Computed values

Compound  Symmetry  Functional  Formation energy from the elements [eV atom⁻¹]
intermetallic Mg2Ag5Ga5  C2/m  r²SCAN  -0.03
Yb2Te4O11  C2/c  r²SCAN  -1.85
intermetallic ScZrCo4  F-43m  r²SCAN  -0.25
intermetallic SrPt3Au9  C2/m  r²SCAN  -0.24
ScMgAgSn  Pmmm  r²SCAN  -0.40
CaRhGa2  Pnma  r²SCAN  -0.72
intermetallic Mg7Rh2Sn2  Immm  r²SCAN  -0.30
intermetallic Mg2Pd5  C2/c  r²SCAN  -0.49
intermetallic YMgCo2Ni2  Imm2  r²SCAN  -0.19
hafnium gallium carbide Hf2GaC  R-3m  r²SCAN  -0.82
Tl2CaHgF6  P-1  r²SCAN  -2.49
PbAl3(BO3)4  R32  r²SCAN  -2.68
strontium gold germanide SrAuGe2  Cmcm  r²SCAN  -0.54
SrCaMgSbAs  Cmc21  r²SCAN+rVV10  -1.21
intermetallic LaCu2GaAl  I-4m2  r²SCAN  -0.43
barium bismuth antimonide Ba8Bi5Sb  I-4  r²SCAN+rVV10  -1.19
lithium technetium fluoride LiTcF5  C2/c  r²SCAN  -2.65
cesium bismuthide  Fm-3m  r²SCAN+rVV10  -0.54
C16H26O2S2  P-1  r²SCAN+rVV10  -0.18
LaYRh2Ge4  Immm  r²SCAN  -0.93
AgBiGe2S6  C2/c  r²SCAN  -0.33
calcium iron oxide CaFe5O7  P2_1/m  r²SCAN+U  -1.83
TaFe4In  F-43m  r²SCAN  -0.01
calcium copper fluoride CaCuF6  P-1  r²SCAN  -2.37